Computed values

DFT (PBEsol) predicts that Ge1 Nb1 Si2 Ti2 (space group P2/m, no. 10) has a density of states within about 0.2 eV of the Fermi level of 0.576 states/eV per atom.
DFT-LDA gives PtInAl (space group F-43m) (+3.6% biaxial strain in the (001) plane) a density of states within about 0.2 eV of the Fermi level of 0.387 states/eV per atom, a mean Fermi velocity of 10.62 10⁵ m/s, an energy relative to the unstrained cell of 22.59 meV/atom and a mean in-plane stress, positive in tension of 5.370 GPa.